Calculated properties

Within r²SCAN, orthorhombic Na2AgP (space group Cmcm, #63) is found to have a binding energy of a hydrogen-like donor of 25.8 meV, an orbital radius of a hydrogen-like donor of 17.7 Å and a static permittivity that screens a point charge of 15.8.
orthorhombic HoInSn (space group Cmcm, #63) was studied in r2SCAN+rVV10, where its mean energy of a set of vacancies equals 1.55 eV.